DFT results

compound; space group; method; calculated band gap [eV]
Ru2CuSn; Ama2; DFT-r2SCAN; 0.00
Fe3TaSe5; Pc; r2SCAN+rVV10; 0.59
Li2FeP4O12; Pc; DFT-HSE06; 4.56
InPaO4; P2/c; DFT-HSE06; 4.65
BaFeSn; P4/nmm; DFT-r2SCAN; 0.00
K3RuO3; P4_2/mnm; DFT-HSE06; 3.11
AuIrO4; R-3; DFT-r2SCAN; 0.00
LiTl2CuSiTe4; Ima2; HSE06 with spin-orbit coupling; 0.65
PtAlCrSe4; Imma; r2SCAN+rVV10; 0.49
NaCaP; P-62m; LAK; 2.01
CaLa2IrO6; C2/c; DFT-r2SCAN; 0.45
LaY2Fe4Rh2GeSi5; Cmcm; DFT-r2SCAN; 0.00